CdPSe2S [C2/m], ultrathin sheet, 1 layer / LDA+SOC (remark: doubtful: it includes the strain energy of another functional's geometry) / formation energy: -0.3 eV/atom
RuV3Zr2 [P63/mmc] / DFT-r2SCAN / formation energy: -0.3 eV/atom
CaBa2B2S6 [C2/m] / DFT-PBEsol / formation energy: -1.4 eV/atom
LaTaSi3 [P63/mmc] / PET-OMAD-S (machine-learned potential) / formation energy: -0.6 eV/atom
Cu4Sr4Si7Ge [Cm] / PET-MAD-S 1.6 (machine-learned potential) / formation energy: -0.4 eV/atom
InZnLa6 [I4/mmm] / SevenNet-l3i5 (machine-learned potential) (remark: doubtful: it relaxed to a cell whose proportions differ from the given one's by over 8%) / formation energy: -0.2 eV/atom
BiAu8In4Sb3 [Fmm2] / DFT-PBEsol / formation energy: -0.1 eV/atom
Cr3Ta4C7 [R3] / DFT-r2SCAN / formation energy: -0.4 eV/atom
La3NiIr2Zn3 [P-62m] / LAK (remark: doubtful: it includes the strain energy of another functional's geometry) / formation energy: -0.6 eV/atom
Mo2SSeTe2 [Cm], sheet, 1 layer / r2SCAN+D3(BJ) / formation energy: -0.5 eV/atom
NiCuAg6La4 [Fmm2] / LAK (remark: doubtful: it includes the strain energy of another functional's geometry) / formation energy: -0.2 eV/atom
Be6NiZn [R-3m] / DFT-r2SCAN / formation energy: -0.1 eV/atom